DFT results

| formula | symmetry | theory | result |
|---|---|---|---|
| Ir$_2$RhNi | Pmm2 | DFT (r2SCAN) | magnitude of the Ni spin magnetic moment with spin-orbit coupling 0.30 μ_B |
| CuIr$_3$La$_2$Si$_4$ | P$\bar{4}$m2 | DFT (r2SCAN) | CIELAB lightness 76; color coordinate a* 1; b* value 14; CIELAB chroma 14 |